Task: estimate the HSE06 on r2SCAN+rVV10 geometries result for Zn/Zr co-doped rocksalt Al0.75Sc0.25N with 4.17% Zn and 4.17% Zr on the cation sites (stress-free, one quasi-random Al32Sc12Zr2Zn2N48 cell) (remark: this method missed its lab check).
Answer: calculated energy band gap (counting any defect levels) 2.7 eV

Q: What does HSE06 on r2SCAN+rVV10 geometries give for polar orthorhombic Hf0.5Zr0.5O2 with Sn substituting for 6.25% of the cations ((111) film at -2% biaxial strain, one quasi-random Hf15Zr15Sn2O64 cell, uniform polarization reversal with oxygen crossing the cation planes, through Pbcm)?
A: The calculated energy band gap (at the transition state) is 5.6 eV.

Q: What does r2SCAN+rVV10 give for Ca-Hf co-doped h-BN-like GaN (8.33% Ca, 8.33% Hf of cation sites), constrained to be planar (clamped to the wurtzite phase's (0001) plane at 0% biaxial strain, one quasi-random Ga40Ca4Hf4N48 cell) (remark: the same calculation in HSE06 missed its lab check)?
A: The calculated energy band gap (counting any defect levels) is 1.9 eV.

Task: estimate the HSE06 on r2SCAN+rVV10 geometries result for rock salt ZnO with S on 8.33% of the anion sites (stress-free, Zn48O44S4 cell) (remark: this method missed its lab check).
Answer: calculated energy band gap (counting any defect levels) 2.3 eV

Q: What does HSE06 on r2SCAN+rVV10 geometries give for layered hexagonal (held flat) GaN with Zn on 16.7% of the cation sites and Ti on 16.7% of the cation sites (clamped to the wurtzite phase's (0001) plane at +2% biaxial strain, one quasi-random Ga32Zn8Ti8N48 cell) (remark: this method missed its lab check)?
A: The calculated energy band gap (counting any defect levels) is 2.2 eV.

Q: What does PBEsol with spin-orbit coupling give for 1L-NbOI2 (NbOI2-type) (at +1% biaxial strain, relaxed from a polar start) (remark: not checked against measurements)?
A: The calculated energy band gap is 0.7 eV.

Task: estimate the HSE06 on r2SCAN+rVV10 geometries result for cubic (B1) Al0.67Sc0.33N with 8.33% cation-site Hf and 8.33% anion-site C substitution (stress-free, one quasi-random Al28Sc16Hf4C4N44 cell) (remark: this method missed its lab check).
Answer: calculated energy band gap (counting any defect levels) 1.6 eV

Q: What does HSE06 on r2SCAN+rVV10 geometries give for (Mg, Sn)-codoped w-GaN with Mg on 8.33% and Sn on 8.33% of cation sites (stress-free, one quasi-random Ga40Mg4Sn4N48 cell, lowest unconstrained path found for polarization reversal in 48 formula units)?
A: The calculated energy band gap (at the transition state) is 2.5 eV.

Task: estimate the HSE06 on r2SCAN+rVV10 geometries result for Sn4Ca5O13 [Cmc21].
Answer: calculated energy band gap 4.3 eV

Task: estimate the HSE06 on r2SCAN+rVV10 geometries result for monolayer boron phosphide on a polar monolayer of α-In2Se3-type Ga2S3 (2×2 on √3×√3 cells, rotated by 30°, the polar layer strained to fit, the polar layer's dipole towards boron phosphide, which lies on its fourfold side) (remark: not checked against measurements).
Answer: calculated energy band gap 1.3 eV

Q: What does DD-PBE0 on r2SCAN+rVV10 geometries give for (V, Li) co-doped rutile TiO2 with 3 V and 1 Li on Ti sites in 16 formula units (lowest arrangement found, stress-free, space group P1) (remark: not checked against measurements)?
A: The calculated energy band gap is 2.5 eV.

Task: estimate the HSE06 on r2SCAN+rVV10 geometries result for one monolayer of Pb2STe in the SnS structure type, oriented with Pb,S above and Pb,Te below (relaxed from a polar start) (remark: not checked against measurements; another form is lower than the polar one).
Answer: calculated energy band gap 1.5 eV

Q: What does HSE06 on r2SCAN+rVV10 geometries give for polar orthorhombic (Pca21) ZrO2 with Sr on 3.12% of the cation sites and Mo on 3.12% of the cation sites (stress-free, one quasi-random Zr30SrMoO64 cell, uniform polarization reversal with oxygen crossing the cation planes, through Pbcm)?
A: The calculated energy band gap (at the transition state) is 3.1 eV.

Task: estimate the HSE06 hybrid DFT result for P42/nmc-phase Hf0.5Zr0.5O2 with 3.12% Sr cation substitution, charge-compensated by vacancies on 1.56% of O sites, plus uncompensated vacancies on another 3.12% of O sites (stress-free, one quasi-random Zr16Hf15SrO61 cell) (remark: not checked against measurements; the tetragonal cell is distorted, and is tetragonal only on average).
Answer: calculated energy band gap (counting any defect levels) 2.2 eV

Q: What does r2SCAN meta-GGA give for zinc blende AlN co-doped with 25% Mg and 25% Sn on the cation sites (stress-free, one quasi-random Al24Mg12Sn12N48 cell) (remark: the same calculation in HSE06 missed its lab check)?
A: The calculated energy band gap (counting any defect levels) is 1.4 eV.

Q: What does HSE06 on r2SCAN+rVV10 geometries give for Hf0.5Zr0.5O2:La (Pca2₁, 12.5% cation-site substitution, 3.12% of O sites vacant for charge balance) (clamped to the polar phase's (111) plane at 0% biaxial strain, in its own lowest orientation, one quasi-random Hf14Zr14La4O62 cell) (remark: not checked against measurements)?
A: The calculated energy band gap (counting any defect levels) is 5.4 eV.

Task: estimate the HSE06 on r2SCAN+rVV10 geometries result for a perovskite (SrZrO3)_8 cell with 1 Sr missing and Ta occupying 2 of the Zr positions (lowest arrangement found, stress-free, space group P1) (remark: not checked against measurements).
Answer: calculated energy band gap 5.0 eV

Task: estimate the HSE06 on r2SCAN+rVV10 geometries result for (W, N) co-doped rutile TiO2 with 1 W replacing Ti and 2 N replacing O in 16 formula units (lowest arrangement found, stress-free, space group Fmm2) (remark: not checked against measurements).
Answer: calculated energy band gap 3.2 eV

Task: estimate the DD-PBE0 on r2SCAN+rVV10 geometries result for PbTiO3 perovskite ((111) film at +2% biaxial strain, space group Cm) (remark: not checked against measurements).
Answer: calculated energy band gap 2.9 eV

Task: estimate the HSE06 on r2SCAN+rVV10 geometries result for t-HfO2 (P42/nmc) with 3.12% N on the anion sites and 1.56% compensating O vacancies (per O site) (clamped to the polar phase's (001) plane at -2% biaxial strain, in its own lowest orientation, Hf32O61N2 cell) (remark: not checked against measurements; the tetragonal cell is distorted, and is tetragonal only on average).
Answer: calculated energy band gap (counting any defect levels) 5.2 eV

Task: estimate the HSE06 on r2SCAN+rVV10 geometries result for t-Hf0.5Zr0.5O2 (space group P42/nmc) with 1.56% of the anion sites occupied by Se (stress-free, one quasi-random Hf16Zr16O63Se cell) (remark: not checked against measurements; the tetragonal cell is distorted, and is tetragonal only on average).
Answer: calculated energy band gap (counting any defect levels) 4.6 eV

Q: What does HSE06 on r2SCAN+rVV10 geometries give for zinc blende Al0.67Sc0.33N co-doped with 8.33% Ca and 8.33% Si on the cation sites (stress-free, one quasi-random Al24Sc16Si4Ca4N48 cell) (remark: this method missed its lab check)?
A: The calculated energy band gap (counting any defect levels) is 3.3 eV.

Task: estimate the HSE06 on r2SCAN+rVV10 geometries result for ZB AlN containing 4.17% antimony (cation basis) (stress-free, one quasi-random Al46Sb2N48 cell) (remark: this method missed its lab check).
Answer: calculated energy band gap (counting any defect levels) 1.5 eV

Task: estimate the HSE06 on r2SCAN+rVV10 geometries result for polar orthorhombic (Pca21) HfO2 with Sr on 6.25% of the cation sites and W on 6.25% of the cation sites (stress-free, one quasi-random Hf28Sr2W2O64 cell, uniform polarization reversal through the tetragonal structure).
Answer: calculated energy band gap (at the transition state) 4.2 eV

Q: What does HSE06 on r2SCAN+rVV10 geometries give for wurtzite ZnO with Ca on 25% of the cation sites ((0001) film at -2% biaxial strain, one quasi-random Zn36Ca12O48 cell, uniform polarization reversal through the layered hexagonal structure)?
A: The calculated energy band gap (at the transition state) is 3.1 eV.

Q: What does HSE06 on r2SCAN+rVV10 geometries give for HfO2:Y (Pca2₁, 6.25% cation-site substitution, 1.56% of O sites vacant for charge balance) ((001) film at 0% biaxial strain, one quasi-random Hf30Y2O63 cell, lowest unconstrained path found for polarization reversal in 32 formula units)?
A: The calculated energy band gap (at the transition state) is 5.3 eV.

Task: estimate the DFT (PBEsol) result for antipolar orthorhombic (Pbca) ZrO2 with La on 6.25% of the cation sites, compensating vacancies on 1.56% of the O sites and uncompensated vacancies on 3.12% of the O sites (stress-free, one quasi-random Zr30La2O61 cell) (remark: not checked against measurements).
Answer: calculated energy band gap (counting any defect levels) 0.5 eV